DFT results

rhombohedral LuCuO$_{2}$ [R$\bar{3}$m], (10$\bar{1}$0) in-plane biaxial strain of +2% by B3PW91 -> theoretical band gap 3.99 eV
orthorhombic CaFe$_{2}$Si$_{2}$ [Fmmm] by HSEsol -> theoretical band gap 0.00 eV
triclinic ordered WSe$_{1.25}$S$_{0.25}$Te$_{0.5}$ [P1] by LDA -> hole mass (harmonic mean over directions) 0.947 m_e
hexagonal Mg$_{2}$PtAl [P6$_{3}$/mmc] by r2SCAN-L -> energy of formation -0.70 eV per atom
orthorhombic CoPdAgIn [Pmmm], [001], [010] shear strain component = +3% by r2SCAN -> net moment 0.44 μB per atom
rhombohedral Lu$_{2}$RuNi$_{3}$ [R$\bar{3}$m], (10$\bar{1}$0) in-plane biaxial strain of -1.2% by r2SCAN -> density of states within about 0.2 eV of the Fermi level 0.892 states/eV per atom, energy relative to the unstrained cell 3.044 meV/atom, mean in-plane stress, positive in tension -2.864 GPa
tetragonal LaFe$_{2}$C$_{2}$ [I4/mmm], (001) in-plane biaxial strain of +4.5% by HSE06 (remark: without LO-TO splitting) -> top optical phonon 575 cm⁻¹
tetragonal ZrNbP [I4/mmm] by PET-OMat-S (machine-learned potential) -> energy of formation -1.01 eV per atom
rhombohedral MnSiO$_{3}$ (manganese(II) metasilicate) [R$\bar{3}$], (0001) in-plane biaxial strain of +0.8% by r2SCAN -> lowest optical phonon at the zone centre (negative if imaginary) 173.0 cm⁻¹
NbMn4Pb [F-43m] by r2SCAN -> density 8.294 g/cm³, mean distance to the nearest neighbour 2.762 Å, lattice constant a 7.467 Å, mean distance from the Pb site to its 16 nearest neighbours 3.134 Å
trigonal ZrSiC$_{2}$ [P3m1], under 7.5 GPa pressure by PBEsol -> theoretical smallest direct gap 0.750 eV
cubic PdSn$_{2}$ [Fm$\bar{3}$m] by r2SCAN+SOC -> density of states within about 0.2 eV of the Fermi level 0.370 states/eV per atom, mean Fermi velocity 9.819 10⁵ m/s
orthorhombic HfTa$_{3}$Pt$_{8}$ [Immm] by r2SCAN -> density of states within about 0.4 eV of the Fermi level 0.308 states/eV per atom, highest zone-centre vibration of the computed cell 178.9 cm⁻¹
monoclinic Ba$_{2}$Y$_{2}$O$_{5}$ [C2/m] by PBEsol -> bulk modulus 108 GPa
hexagonal TiMg$_{2}$ [P6/mmm] by rSCAN -> volume 20.0 Å³ per atom
orthorhombic TiGe [Cmcm] by r2SCAN -> volume 16.0 Å³ per atom